{"compound": "ordered HfGe0.5Si0.5O4", "space_group": "I-4", "system": "+0.5% equibiaxial strain in (001)", "method": "r²SCAN", "elastic strain energy [meV atom⁻¹]": 0.626, "half-trace of the in-plane stress tensor (compression negative) [GPa]": 2.477}